{"formula": "Ni3Cu7", "sg": "Cm", "xc": "DFT (r2SCAN)", "average DOS within approximately ±0.2 eV of the Fermi level [states/eV per atom]": 0.570}
{"formula": "V6GaIr", "sg": "Pm-3", "xc": "DFT-LDA", "average DOS within approximately ±0.2 eV of the Fermi level [states/eV per atom]": 1.016}
{"formula": "La6C2SnSb", "sg": "No. 225", "xc": "mBEEF", "average DOS within approximately ±0.2 eV of the Fermi level [states/eV per atom]": 0.608}
{"formula": "Mg4PdCu2", "sg": "R-3m", "xc": "hybrid DFT (HSE06)", "average DOS within approximately ±0.2 eV of the Fermi level [states/eV per atom]": 0.322}
{"formula": "Ta3Ni", "sg": "Pm-3n", "xc": "DFT (r2SCAN)", "average DOS within approximately ±0.2 eV of the Fermi level [states/eV per atom]": 0.912, "Hill-averaged shear modulus G_H [GPa]": 102.9, "modulus of elasticity (Hill average) [GPa]": 266.1, "C11 [GPa]": 426.1, "C12 [GPa]": 108.5, "C44 [GPa]": 76.39}
{"formula": "TaTiCu", "sg": "P4/nmm", "case": "on the lattice of HfTiCu", "xc": "DFT (r2SCAN)", "average DOS within approximately ±0.2 eV of the Fermi level [states/eV per atom]": 1.160}
{"formula": "In4Ti5Ge", "sg": "No. 123", "xc": "DFT (PBEsol)", "average DOS within approximately ±0.2 eV of the Fermi level [states/eV per atom]": 0.776}
{"formula": "NbBaAs2", "sg": "No. 166", "xc": "DFT (r2SCAN)", "average DOS within approximately ±0.2 eV of the Fermi level [states/eV per atom]": 0.659, "mean magnitude of the group velocity on the Fermi surface [10⁵ m/s]": 3.410}
{"formula": "PdCoGe2Si2", "sg": "No. 166", "xc": "DFT (PBEsol)", "average DOS within approximately ±0.2 eV of the Fermi level [states/eV per atom]": 0.253}
{"formula": "Al5W2Ti", "sg": "No. 123", "case": "+1% [110] uniaxial strain, lateral dimensions fixed", "xc": "BEEF-vdW", "average DOS within approximately ±0.2 eV of the Fermi level [states/eV per atom]": 0.642, "E_strain [meV/atom]": 1.369, "longitudinal stress in uniaxial tension (+) or compression (−) [GPa]": 2.922}
{"formula": "Co3Pt", "sg": "No. 221", "xc": "DFT (PBEsol)", "average DOS within approximately ±0.2 eV of the Fermi level [states/eV per atom]": 1.212, "spin polarisation near the Fermi level [%]": -65.23, "largest local magnetic moment (spin contribution) [μ_B]": 1.728, "E_MAE (easy axis > 0) [meV/atom]": 0.000, "uniaxial magnetocrystalline anisotropy constant K_u (positive for easy axis) [MJ/m³]": 0.000, "orbital part of the moment on the most strongly magnetic element [μ_B]": 0.072, "experiment": "Co3Pt (hexagonal, P63/mmc): magnetic anisotropy constant = 2 MJ/m³"}
{"formula": "Ce2N2Cl5", "sg": "Cmmm", "xc": "DFT (PBEsol)", "average DOS within approximately ±0.2 eV of the Fermi level [states/eV per atom]": 1.097}
{"formula": "Pt2Se3", "sg": "No. 166", "xc": "optB88-vdW", "average DOS within approximately ±0.2 eV of the Fermi level [states/eV per atom]": 0.264}
{"formula": "Co2InAg3Ru4", "sg": "Amm2", "case": "on the lattice of Co2InAg3Cu4", "xc": "r2SCAN+rVV10", "average DOS within approximately ±0.2 eV of the Fermi level [states/eV per atom]": 0.924, "spin polarisation near the Fermi level [%]": 3.03, "largest local magnetic moment (spin contribution) [μ_B]": 2.110}
{"formula": "Nb2PdSe6", "sg": "No. 12", "xc": "optPBE-vdW", "average DOS within approximately ±0.2 eV of the Fermi level [states/eV per atom]": 0.550}
{"formula": "6R-TaS2", "case": "biaxially strained by -1.5% in the (0001) plane", "xc": "rev-vdW-DF2", "average DOS within approximately ±0.2 eV of the Fermi level [states/eV per atom]": 0.556, "E_strain [meV/atom]": 6.990, "average in-plane stress (σ_xx + σ_yy)/2 (tensile > 0) [GPa]": -3.821}
{"formula": "Sn4Cu3Au", "sg": "No. 12", "case": "biaxially strained by -2.4% in the (100) plane", "xc": "DFT (PBEsol)", "average DOS within approximately ±0.2 eV of the Fermi level [states/eV per atom]": 0.315, "E_strain [meV/atom]": 12.67, "average in-plane stress (σ_xx + σ_yy)/2 (tensile > 0) [GPa]": -4.373}
{"formula": "AlCo3", "sg": "Pm-3m", "xc": "DFT (PBEsol)", "remark": "doubtful", "average DOS within approximately ±0.2 eV of the Fermi level [states/eV per atom]": 1.540, "spin polarisation near the Fermi level [%]": -85.11, "largest local magnetic moment (spin contribution) [μ_B]": 1.349}
{"formula": "RuIrCo", "sg": "P3m1", "case": "at 12 GPa", "xc": "DFT-LDA", "average DOS within approximately ±0.2 eV of the Fermi level [states/eV per atom]": 1.042, "spin polarisation near the Fermi level [%]": 4.73, "largest local magnetic moment (spin contribution) [μ_B]": 1.315}
{"formula": "BiNiNb2", "sg": "No. 11", "case": "biaxially strained by -0.5% in the (010) plane", "xc": "HSEsol+SOC", "average DOS within approximately ±0.2 eV of the Fermi level [states/eV per atom]": 0.499, "E_strain [meV/atom]": 0.327, "average in-plane stress (σ_xx + σ_yy)/2 (tensile > 0) [GPa]": -0.668}
{"formula": "A15 AlMo3", "sg": "No. 223", "case": "-2% uniaxial strain parallel to [111]", "xc": "DFT (r2SCAN)", "average DOS within approximately ±0.2 eV of the Fermi level [states/eV per atom]": 0.435, "E_strain [meV/atom]": 5.783, "longitudinal stress in uniaxial tension (+) or compression (−) [GPa]": -5.955}
{"formula": "Sn3Sb", "sg": "No. 122", "xc": "DFT (r2SCAN)", "average DOS within approximately ±0.2 eV of the Fermi level [states/eV per atom]": 0.447}
{"formula": "In4BN4As", "sg": "No. 160", "case": "P = 1 GPa", "xc": "MVS", "average DOS within approximately ±0.2 eV of the Fermi level [states/eV per atom]": 0.145}
{"formula": "W5Nb2", "sg": "No. 166", "case": "biaxially strained by +1% in the (11-20) plane", "xc": "DFT (r2SCAN)", "average DOS within approximately ±0.2 eV of the Fermi level [states/eV per atom]": 0.391, "E_strain [meV/atom]": 4.279, "average in-plane stress (σ_xx + σ_yy)/2 (tensile > 0) [GPa]": 4.233}
{"formula": "MoLuN2", "sg": "No. 166", "xc": "vdW-DF-cx", "average DOS within approximately ±0.2 eV of the Fermi level [states/eV per atom]": 0.403, "mean magnitude of the group velocity on the Fermi surface [10⁵ m/s]": 4.400}
{"formula": "Ir2Si", "sg": "No. 139", "case": "at the lattice parameters of Pt2Si", "xc": "HSEsol", "average DOS within approximately ±0.2 eV of the Fermi level [states/eV per atom]": 0.583, "mean magnitude of the group velocity on the Fermi surface [10⁵ m/s]": 8.528}
{"formula": "inverse Heusler CoFe2Si", "sg": "No. 216", "xc": "PBEsol+SOC", "average DOS within approximately ±0.2 eV of the Fermi level [states/eV per atom]": 0.425, "largest local magnetic moment (spin contribution) [μ_B]": 2.599, "maximum on-site orbital magnetic moment (absolute value) [μ_B]": 0.048}
{"formula": "TaTiS2Te2", "sg": "No. 156", "case": "at the lattice parameters of ZrTaS2Te2", "xc": "r2SCAN+D3(BJ)", "average DOS within approximately ±0.2 eV of the Fermi level [states/eV per atom]": 0.639}
{"formula": "TiBi2Sb", "sg": "Cmc21", "case": "on the lattice of HfBi2Sb", "xc": "DFT (r2SCAN)", "average DOS within approximately ±0.2 eV of the Fermi level [states/eV per atom]": 0.553, "Hill-averaged shear modulus G_H [GPa]": 24.35, "modulus of elasticity (Hill average) [GPa]": 62.58, "Hill-averaged Poisson ratio": 0.285, "longitudinal wave velocity of the polycrystalline aggregate [km/s]": 2.985, "polycrystalline shear wave velocity [km/s]": 1.637}
{"formula": "Ta3TiB4", "sg": "No. 25", "case": "+1.2% uniaxial strain parallel to [001]", "xc": "DFT (PBEsol)", "average DOS within approximately ±0.2 eV of the Fermi level [states/eV per atom]": 0.243, "E_strain [meV/atom]": 2.322, "longitudinal stress in uniaxial tension (+) or compression (−) [GPa]": 5.602}
{"formula": "AlFe3", "sg": "No. 225", "xc": "PBEsol+SOC", "average DOS within approximately ±0.2 eV of the Fermi level [states/eV per atom]": 0.889, "largest local magnetic moment (spin contribution) [μ_B]": 2.305, "maximum on-site orbital magnetic moment (absolute value) [μ_B]": 0.060, "experiment": "ordered moment = 2.18 μB (DO3, for Fe, 300 K, Fe_II site, spin moment, corrected to perfect atomic order)"}
{"formula": "nickeline (NiAs)", "sg": "No. 194", "case": "biaxially strained by +3% in the (10-10) plane", "xc": "revTPSS", "average DOS within approximately ±0.2 eV of the Fermi level [states/eV per atom]": 0.539, "mean magnitude of the group velocity on the Fermi surface [10⁵ m/s]": 5.709, "E_strain [meV/atom]": 13.18, "average in-plane stress (σ_xx + σ_yy)/2 (tensile > 0) [GPa]": 5.184}